Crystal & Case & Theory & Remark & ¹⁷O quadrupolar coupling constant C_Q [MHz] \\
\hline
amorphous InGaZnO4 quenched at 270 K/ps & O atom (bonded to 1 In, 2 Ga and 1 Zn; 2.82 Å from the defect) at interstitial H (charge -1; as H on metal; nearest metals Ga at 1.6 Å, Zn at 2.5 Å, Zn at 2.8 Å, Ga at 3.1 Å and Ga at 3.2 Å) & LAK on r²SCAN geometries & such values missed their lab check; a learned potential made the glass; usually not the lowest form at this charge & -1.72 \\